Computed values

Q: What does DFT (r2SCAN) give for a neutral ruthenium monovacancy (site 1 of 3) in Sc₄Ru₃Pd (space group P4/mmm, No. 123) (32-atom host supercell, chemical potentials taken from the elemental phases)?
A: The energy of formation is 1.95 eV.

Task: estimate the MS-B86bl result for the (110) surface of GaSn2Sb (space group I-42d) (11.2 Å film) (remark: doubtful: it includes the strain energy of another functional's geometry).
Answer: E_surf 0.52 J/m2